Calculated properties

EAM (force field) run on Co3Ni2Cu in C2/m finished: lowest zone-centre optic mode frequency (negative when imaginary) = 131.9 1/cm
r²SCAN+D3(BJ) run on C16H8N2 in P-1, no. 2, P = 2 GPa finished: lowest zone-centre optic mode frequency (negative when imaginary) = 76.42 1/cm
MACE-MPA-0 (machine-learned potential) run on B6 Ru21 Sn2 in Fm-3m, no. 225 finished: lowest zone-centre optic mode frequency (negative when imaginary) = 65.71 1/cm
DFT-PBEsol run on Cu6 O8 Sn1 in Fm-3m, no. 225 finished: lowest zone-centre optic mode frequency (negative when imaginary) = 92.36 1/cm, 589 nm reflectivity = 29.25 %, n(589 nm) = 2.670, extinction coefficient at 589 nm = 1.276, n(193 nm) = 1.428, extinction coefficient at 193 nm = 1.022
DFT-r2SCAN run on Co1 Fe1 Ni1 V1 in Pmmm, no. 47 (remark: doubtful) finished: lowest zone-centre optic mode frequency (negative when imaginary) = 200.0 1/cm
MACE-MPA-0 (machine-learned potential) run on Cu5 Ni4 Ru3 in P3m1, no. 156 finished: lowest zone-centre optic mode frequency (negative when imaginary) = 62.32 1/cm
DFT-PBEsol run on Co1 In1 Ni2 Sb1 in P3m1, no. 156 finished: lowest zone-centre optic mode frequency (negative when imaginary) = 80.25 1/cm
PET-MAD-S 1.6 (machine-learned potential) run on Ga1 Mo1 O2 in R-3m, no. 166 finished: lowest zone-centre optic mode frequency (negative when imaginary) = 118.0 1/cm
DFT (LDA) run on zinc dichloride, freestanding sheet, biaxial strain ε∥ = +0.75% finished: lowest zone-centre optic mode frequency (negative when imaginary) = 131.8 1/cm
SevenNet-l3i5 (machine-learned potential) run on Hf2 La1 Mg3 in P4/mmm, no. 123 finished: lowest zone-centre optic mode frequency (negative when imaginary) = 41.95 1/cm
SevenNet-0 (machine-learned potential) run on Cu4 Ir5 Ni1 in P3m1, no. 156 finished: lowest zone-centre optic mode frequency (negative when imaginary) = 24.40 1/cm
DFT-r2SCAN run on Cu3 Ni4 in I4/mmm, no. 139 (remark: doubtful) finished: lowest zone-centre optic mode frequency (negative when imaginary) = 125.4 1/cm
PET-OMAD-S (machine-learned potential) run on MgCdZnHgS4 in Pmm2 finished: lowest zone-centre optic mode frequency (negative when imaginary) = 31.35 1/cm
DFT-PBEsol run on Ge4 Sc8 Se3 Te1 in R-3m, no. 166 finished: lowest zone-centre optic mode frequency (negative when imaginary) = 87.17 1/cm
PET-OMat-S (machine-learned potential) run on Ag1 Cu1 Ni1 Sn1 in Pmmm, no. 47 finished: lowest zone-centre optic mode frequency (negative when imaginary) = 48.76 1/cm
PET-OMat-S (machine-learned potential) run on Ag1 Cu5 Nb2 Ti2 in P4mm, no. 99 finished: lowest zone-centre optic mode frequency (negative when imaginary) = 47.12 1/cm
DFT (LDA) run on NaAlS2 in R3m finished: lowest zone-centre optic mode frequency (negative when imaginary) = 96.95 1/cm
PET-OMat-S+D3(BJ) (machine-learned potential) run on Be5 S1 Te4 in Imm2, no. 44 finished: lowest zone-centre optic mode frequency (negative when imaginary) = 68.55 1/cm
MACE-MPA-0 (machine-learned potential) run on Cu2 Fe1 Ni8 in C2/m, no. 12 finished: lowest zone-centre optic mode frequency (negative when imaginary) = 135.3 1/cm
rVV10 run on C7H7FO4 in P-1, no. 2 finished: lowest zone-centre optic mode frequency (negative when imaginary) = 32.60 1/cm
MACE-MPA-0 (machine-learned potential) run on Ba1 Pt2 Sb2 in I4/mmm, no. 139 finished: lowest zone-centre optic mode frequency (negative when imaginary) = -71.93 1/cm
HSE12s run on Ir3 Ti5 in Im-3m, no. 229 finished: lowest zone-centre optic mode frequency (negative when imaginary) = 124.5 1/cm
DFT-PBEsol run on Al1 Au1 Si2 V4 in P-6m2, no. 187 finished: lowest zone-centre optic mode frequency (negative when imaginary) = 92.28 1/cm
optPBE-vdW run on Cu1 In1 Ir1 Ti1 in F-43m, no. 216 finished: lowest zone-centre optic mode frequency (negative when imaginary) = 94.55 1/cm
PET-OMAD-S+D3(BJ) (machine-learned potential) run on Hg1 Mg2 S2 Se1 in R3m, no. 160 finished: lowest zone-centre optic mode frequency (negative when imaginary) = 32.63 1/cm
PET-OMat-S (machine-learned potential) run on Ca2 Rh1 in I4/mmm, no. 139 finished: lowest zone-centre optic mode frequency (negative when imaginary) = 96.22 1/cm
DFT-PBEsol run on SrPt3B in P4mm finished: lowest zone-centre optic mode frequency (negative when imaginary) = 94.21 1/cm
MACE-MPA-0 (machine-learned potential) run on Bi1 Hf1 K1 O6 Ti1 in F-43m, no. 216 finished: lowest zone-centre optic mode frequency (negative when imaginary) = -228.8 1/cm
DFT-HSE06 run on YCuC in P42/mmc finished: lowest zone-centre optic mode frequency (negative when imaginary) = 84.82 1/cm
MACE-MPA-0 (machine-learned potential) run on Co1 Ge1 Ni1 Si3 in R3m, no. 160 finished: lowest zone-centre optic mode frequency (negative when imaginary) = 85.57 1/cm
DFT-PBEsol run on Cu1 Ti1 Zr1 in Cmmm, no. 65 finished: lowest zone-centre optic mode frequency (negative when imaginary) = 67.44 1/cm
DFT-PBEsol run on Au1 Mn3 Ti2 in P63/mmc, no. 194 finished: lowest zone-centre optic mode frequency (negative when imaginary) = 71.07 1/cm